DFT results

We ran r2SCAN on Rb2KCuO2 (Pnnm) and found that its nearest neighbours (Cu–O) is 1.79 Å, its nearest neighbours (Rb–O) is 2.73 Å and its nearest neighbours (K–O) is 2.87 Å.
When Na2PmAcSe4 (P2/m) is calculated with r2SCAN+rVV10, the nearest neighbours (Pm–Se) is 2.96 Å, the nearest neighbours (Na–Se) is 3.02 Å and the nearest neighbours (Ac–Se) is 3.07 Å.
When Ca2LaAlO (P4/mmm) is calculated with r2SCAN, the interband ε2 (3 eV) is 8.5 and the interband ε2 (5 eV) is 4.7.
When Sc2Zn5Sn (Cmcm) is calculated with r2SCAN, the resistivity times mean free path along worst axis is 54.0 ×10⁻¹⁶ Ω m².
We ran r2SCAN on Fe4Rh5Au (P4/mmm) and found that its unscreened plasma energy of free electrons is 5.00 eV, its least unscreened plasma energy over polarisations is 4.15 eV, its sunlight absorbed by an opaque piece is 39 %, its daylight through a 10 nm film is 14 %, its width of hyperbolic range is 0.00 eV and its mean interband ε2 from 800 to 2500 nm is 29.
We ran r2SCAN shifted to the HSE06 gap on SrWON2 (Pmc21) and found that its refractive index at long wavelengths is 2.90, its electronic permittivity is 8.40, its refractive index at 589 nm is 3.40, its birefringence at long wavelengths is 0.707, its birefringence at 589 nm is 1.343 and its onset of direct absorption at 1 per μm is 2.19 eV.
We ran HSE06 on KLiNp2Br8 (P-1) and found that its calculated band gap is 3.2 eV.
When Tl2Fe2O7 (R-3m) is calculated with r2SCAN+U, the states at Fermi level with spin-orbit coupling is 0.13 per eV per atom.
When Cs2TcF6 (P-3m1) is calculated with r2SCAN, the Curie Weiss temperature is -2.5 K.
When Bi24V2O41 (P222) is calculated with r2SCAN, the hole mass (along b) is 0.61 m_e and the hole mass (along a) is 3.8 m_e.
When La5SeS4 (Immm) is calculated with r2SCAN+rVV10, the states at the Fermi level is 0.58 per eV per atom.
When Tl2CuRhF6 (Fm-3m) is calculated with r2SCAN, the electrons per atom (filled shells, Rh 4d) is 7.3, the band centre from the valence band top (filled shells, Rh 4d) is -2.39 eV, the electrons per atom (filled shells, F 2p) is 5.6 and the band centre from the valence band top (filled shells, F 2p) is -5.47 eV.
When SrLa2IrO6 (P21/c) is calculated with r2SCAN, the mean electron mass is 12.00 electron masses.
We ran r2SCAN+rVV10 shifted to the HSE06 gap on Sr2SnSe4 (Ama2) and found that its refractive index at long wavelengths is 2.42, its electronic permittivity is 5.86, its refractive index at 589 nm is 2.62, its birefringence at long wavelengths is 0.082, its birefringence at 589 nm is 0.100 and its Abbe number is 8.2.
We ran r2SCAN shifted to the HSE06 gap on Rb2SrPu3O12 (P-1) and found that its refractive index at 589 nm (at 25° from a) is 2.09, its refractive index at 589 nm (at 42° from b) is 2.22 and its refractive index at 589 nm (at 47° from c) is 2.25.
We ran r2SCAN on Zr4Cu2In5 (P2/m) and found that its absorption of a small sphere in water (400 to 700 nm) is 13 μm²/μm³ and its absorption of a small sphere in water (700 to 1350 nm) is 4.6 μm²/μm³.